Calculations on tetragonal Ni$_{4}$As (I4/m) with r2SCAN meta-GGA yield an interband ε2 (3 eV) of 10 and an interband ε2 (5 eV) of 7.2.
Calculations on rhombohedral Y$_{8}$GeP$_{3}$S$_{4}$ (R-3m) with r2SCAN meta-GGA yield a volume of 22.4 Å³ per atom.
With r2SCAN+U+rVV10, we obtain for WCl3 (P1) an electron density of states mass of 7.6 m_e, an effective density of conduction states at 300 K of 5.3e+20 per cm³, a distance to the next conduction band of its spin of 0.60 eV, a distance to the conduction bottom of the other spin of 0.03 eV, a hole mass of 3.3 m_e and a hole density of states mass of 2.3 m_e.
Calculations on orthorhombic Sc$_{3}$Ni$_{4}$Si$_{4}$ (Immm) with r2SCAN meta-GGA yield a mean Bader basin volume (Sc) of 10.6 Å³, a mean Bader basin volume (Ni) of 15.1 Å³ and a mean Bader basin volume (Si) of 16.7 Å³.
Calculations on rhombohedral SrBi$_{2}$O$_{3}$(TeO$_{3}$) (R3) with r2SCAN meta-GGA yield an electron density of states mass of 4.8 m_e, an effective density of conduction states at 300 K of 2.6e+20 per cm³, a distance to the next conduction band of 0.51 eV, a hole mass of 1.6 m_e, a hole density of states mass of 1.6 m_e and an effective density of valence states at 300 K of 5.2e+19 per cm³.
With r2SCAN meta-GGA, we obtain for orthorhombic Mg$_{2}$Pd$_{5}$Al (Pbam) an interband ε2 (3 eV) of 9.2 and an interband ε2 (5 eV) of 5.4.
With r2SCAN meta-GGA, we obtain for cubic CeEuCoH$_{6}$ (F-43m) a mean Bader basin volume (Ce) of 20.2 Å³, a mean Bader basin volume (Eu) of 18.4 Å³, a mean Bader basin volume (Co) of 10.9 Å³ and a mean Bader basin volume (H) of 7.6 Å³.
With r2SCAN+rVV10, we obtain for tetragonal PbPdCl$_{4}$ (I-4m2) an electron mass (in the ab plane) of 0.68 m_e and an electron mass (along c) of 13 m_e.
Calculations on monoclinic Cs$_{2}$IrF$_{7}$ (C2/c) with r2SCAN meta-GGA yield a mean Bader charge (Cs) of 0.94 e, a mean Bader charge (Ir) of 2.43 e and a mean Bader charge (F) of -0.62 e.
With r2SCAN meta-GGA, we obtain for cubic PdSb$_{2}$ (Pa-3) a nearest neighbours (Pd–Sb) of 2.70 Å.
Calculations on monoclinic Au$_{6}$Sn$_{2}$Bi (C2/c) with r2SCAN meta-GGA yield a states at the Fermi level of 0.34 per eV per atom.
With r2SCAN+SOC, we obtain for half-Heusler YPdBi (F-43m) a valence spin splitting of 0.00 meV, a conduction spin splitting of 33 meV and a conduction spin splitting coefficient α of 0.57 eV Å.
Calculations on Sr2H3I (P-3m1) with r2SCAN meta-GGA yield a mean electron mass of 0.64 electron masses.
With r2SCAN meta-GGA, we obtain for hexagonal Ti$_{7}$Co$_{3}$ (P6$_{3}$mc) a net moment of 0.00 μB per atom.
With r2SCAN meta-GGA, we obtain for monoclinic Ag$_{3}$ZnGa$_{7}$ (C2/m) a unscreened plasma energy of free electrons of 6.21 eV, a least unscreened plasma energy over polarisations of 5.59 eV, a lowest plasmon of 12.40 eV, a plasmonic quality −ε1/ε2 at 633 nm of 0.91, a sunlight absorbed by an opaque piece of 21 % and a daylight through a 10 nm film of 14 %.
With r2SCAN+rVV10, we obtain for monoclinic C$_{22}$H$_{28}$N$_{2}$O$_{2}$S$_{2}$ (C2) an energy above hull of 185 meV/atom, a cohesive energy of 4.68 eV/atom and a density of 1.36 g/cm³.